Simulation summary

Rh2PtIn in P4/mmm / r2SCAN / ρ$_{0λ}$ within the basal plane: 8.977 10⁻¹⁶ Ω m² / ρ$_{0λ}$ along c: 8.233 10⁻¹⁶ Ω m²
WCu$_2$ in P6/mmm, hexagonal / r2SCAN / ρ$_{0λ}$ within the basal plane: 14.05 10⁻¹⁶ Ω m² / ρ$_{0λ}$ along c: 6.954 10⁻¹⁶ Ω m²
YTiRh$_2$ in P4/mmm, tetragonal / r2SCAN / ρ$_{0λ}$ within the basal plane: 14.74 10⁻¹⁶ Ω m² / ρ$_{0λ}$ along c: 10.20 10⁻¹⁶ Ω m²
RuIr$_2$ in P$\bar{3}$m1, trigonal / PBEsol / ρ$_{0λ}$ within the basal plane: 3.721 10⁻¹⁶ Ω m² / ρ$_{0λ}$ along c: 4.894 10⁻¹⁶ Ω m²
CaMgPd$_2$Ge$_2$ in P$\bar{3}$m1, trigonal / PBEsol / ρ$_{0λ}$ within the basal plane: 9.484 10⁻¹⁶ Ω m² / ρ$_{0λ}$ along c: 23.46 10⁻¹⁶ Ω m² / VRH Poisson's ratio: 0.297 / polycrystalline longitudinal elastic wave velocity v$_l$: 4.500 km/s / shear sound speed (polycrystalline): 2.420 km/s / θ$_D$^el: 304.4 K
ScAgAl in P$\bar{6}$m2, hexagonal / r2SCAN / ρ$_{0λ}$ within the basal plane: 14.93 10⁻¹⁶ Ω m² / ρ$_{0λ}$ along c: 6.866 10⁻¹⁶ Ω m²
BaN$_2$ in I4/mmm, tetragonal / r²SCAN+D3(BJ) / ρ$_{0λ}$ within the basal plane: 15.00 10⁻¹⁶ Ω m² / ρ$_{0λ}$ along c: 7.208 10⁻¹⁶ Ω m²
LaRhNiP2 in I-4m2 / PBEsol / ρ$_{0λ}$ within the basal plane: 16.39 10⁻¹⁶ Ω m² / ρ$_{0λ}$ along c: 9.393 10⁻¹⁶ Ω m² / VRH Poisson's ratio: 0.298 / polycrystalline longitudinal elastic wave velocity v$_l$: 5.512 km/s / shear sound speed (polycrystalline): 2.955 km/s / θ$_D$^el: 392.4 K